At the ωB97M-V//ωB97X-D3(BJ) level, the Co(CO)(NO)⁻ + PF$_{3}$ dissociation channel of gas-phase Co(CO)(NO)(PF$_{3}$)⁻ (remark: not checked against measurements; spin-contaminated) shows a dissociation energy D_0 of 1.42 eV.
According to a collision-limit estimate on CCSD(T)//PBE0-D3(BJ), the gas-phase reaction Hf(SiH3)(OMe)3 → Hf(SiH3)(OMe)2 + OMe (remark: not checked against measurements) has an upper-limit estimate of log10(k$_{∞}$ / s⁻¹) at T = 200 °C of -39.4, an upper-limit estimate of log10(k$_{∞}$ / s⁻¹) at T = 300 °C of -29.1 and an upper-limit estimate of log10(k$_{∞}$ / s⁻¹) at T = 400 °C of -21.8.
At the HSE06 level, polar orthorhombic (Pca21) Hf0.75Zr0.25O2 with Sr on 6.25% of the cation sites and compensating vacancies on 3.12% of the O sites (stress-free, one quasi-random Hf23Zr7Sr2O62 cell, single domain, axis 1 the long one and 3 along the polarization as counted from fluorite) (remark: not checked against measurements) shows a piezoelectric coefficient d$_{33}$ of -1.6 pm/V, a piezoelectric coefficient d$_{31}$ of -2.8 pm/V, a piezoelectric coefficient d$_{32}$ of -3.1 pm/V, a piezoelectric coefficient d$_{15}$ of -5.7 pm/V, a piezoelectric coefficient d$_{24}$ of 4.6 pm/V and a clamped-film piezoelectric coefficient d33,f along c of -3.37 pm/V.
At the DD-r²SCAN level, a P–H defect pair ($\mathrm{P_{Si}}$–$\mathrm{H_{i}}$) in β-Si$_{3}$N$_{4}$ (μ$_{tot}$(q = +2) = 0 μB, μ$_{tot}$(q = +1) = 1 μB, q = +2 in a metastable atomic configuration) (remark: it has rearranged away from the named sites; one charge is never the lowest (negative U); the pair isn't bound at some charges) shows an E(2+/+) - E$_{VBM}$ of 3.64 eV and an E$_{CBM}$ - E(2+/+) of 3.31 eV.